Calculated properties

Crystal & Space group & Method & Formation energy referenced to the F$\bar{4}$3m phases of LiGaC and LiAlC [meV per atom] \\
\hline
ordered LiAl$_{0.5}$Ga$_{0.5}$C & No. 115 & r²SCAN+D3(BJ) & -0.732 \\